Computed values

- TiWAl (I4mm): HSE calculated band gap Eg 0.0 eV
- WMoCoAl (F-43m, no. 216): DFT-LDA calculated band gap Eg 0.0 eV
- Ba2Mg3Al (R-3m, no. 166): HSEsol calculated band gap Eg 0.0 eV
- Al3InP2Sb2 (Cm): GGA-PBEsol calculated band gap Eg 0.5 eV
- Cs2TlInCl4 (P2/m, no. 10), using the Cs2TlInBr4 cell parameters: DFT-LDA calculated band gap Eg 2.7 eV
- Zn3PBrI2 (Pm, no. 6): DFT-LDA calculated band gap Eg 1.7 eV
- Nb3Se2Te4 (P3m1, no. 156), at 1 gigapascals: HSE calculated band gap Eg 0.0 eV
- InBAl2Sb4 (I-4, no. 82): HISS calculated band gap Eg 1.4 eV
- WNbMoAl (P4mm, no. 99), using the TiNbMoAl cell parameters: LAK calculated band gap Eg 0.0 eV
- Ti2AuC (R3m, no. 160): r²SCAN calculated band gap Eg 0.0 eV
- Mg2ZnN2 (I4/mmm, no. 139), (100) plane strained biaxially by -3.6%, remaining dimensions unchanged: TASK calculated band gap Eg 0.5 eV
- Rb3KSe2 (P-4m2): TASK calculated band gap Eg 4.4 eV